{"compound": "MgAuIn", "space_group": "F-43m", "method": "DFT (PBEsol)", "V/N [A^3/atom]": 22.1}
{"compound": "SrZnAsF", "space_group": "P4/nmm", "method": "DFT (PBEsol)", "V/N [A^3/atom]": 18.6}
{"compound": "La4Ni6Pt2SiGe7", "space_group": "I-42m", "method": "r2SCAN+rVV10", "V/N [A^3/atom]": 17.3}
{"compound": "CsRbAuCl", "space_group": "R3m", "method": "r2SCAN meta-GGA", "V/N [A^3/atom]": 42.1}
{"compound": "SrPF", "space_group": "Cmcm", "method": "r2SCAN meta-GGA", "V/N [A^3/atom]": 19.2}
{"compound": "In4AsPSb2", "space_group": "I-4", "method": "HSE06 hybrid DFT", "V/N [A^3/atom]": 30.8}
{"compound": "NiPd2Zn3", "space_group": "P4/mmm", "method": "r2SCAN meta-GGA", "V/N [A^3/atom]": 13.1}
{"compound": "MgPo", "space_group": "F-43m", "method": "PET-MAD-S 1.6 (machine-learned potential)", "V/N [A^3/atom]": 36.6}